DFT results

Q: What does HSE06 give for CsCu2P (R-3m, No. 166)?
A: The calculated smallest valence-to-conduction band separation at the same k-point is 2.34 eV, the D_calc is 4.12 g/cc and the energy above the lowest-energy combination of other phases is -22 meV per atom.

Q: What does r²SCAN give for MnFePt2 (I4/mmm, No. 139)?
A: The highest magnetic moment on any atom is 3.97 Bohr magnetons, the magnetisation μ0M is 0.11 T, the magnitude of the spin polarization at the Fermi level is 28 % and the ferromagnetic stabilization energy relative to the lowest competing magnetic order is -138 meV per magnetic atom.

Q: What does a study of an altermagnet's splitting in HSE06 (with r2SCAN+U's k-mesh correction) give for orthorhombic LuFeO3 (remark: from a coarse k-mesh)?
A: The average altermagnetic spin splitting (HSE06) is 0.022 eV.

Task: estimate the r²SCAN result for zircon ThGeO4.
Answer: D_calc 7.07 g/cc, energy above the lowest-energy combination of other phases -4 meV per atom and atomization energy per atom 6.51 eV per atom
When it is measured, the density is 7.16 g/cm³ (zircon (β), X-ray density).

Task: estimate the r²SCAN result for KLaMg2Pb2 (P4/nmm, No. 129).
Answer: average volume per atom 32 Å³ per atom

Task: estimate the r²SCAN result for Sc2Pd2In (Immm, No. 71).
Answer: net spin moment 0.0 μB/atom

Task: estimate the PBE result for BaAu2P4 (Fddd, No. 70).
Answer: E_form -0.5 eV per atom

Q: What does r²SCAN give for NaAgI2 (Cmmm)?
A: The electronic contribution to the dielectric constant from r2SCAN is 4.59.